We ran r²SCAN on RbKIF2 (I4/mmm, no. 139) and found that its enthalpy of formation is -2.29 eV/atom.